## 4H-SiC in P6_3mc, no. 186, V_Si-Cl_C associate, 4H crystal, complex on hexagonal (h) silicon and cubic (k) carbon sites, Q = +2, electron spin 3/2, roughly Cs geometry
r2SCAN on HSE06 geometries results
remark: such values missed their lab check; a state with opposed spins is lower; the ground state is unsure; not corrected for spin contamination; values under 150 MHz may be the supercell's
DSS: 1390 MHz
spin-spin ZFS parameter abs(ESS): 5 MHz

## α-quartz SiO2 in P3_221, no. 154, Ga_Si-C_O associate, net charge -1, spin quantum number 1, approx. C1 local symmetry
DD-PBE0 on HSE06 geometries results
remark: such values missed their lab check; not corrected for spin contamination
DSS: 23590 MHz
spin-spin ZFS parameter abs(ESS): 327 MHz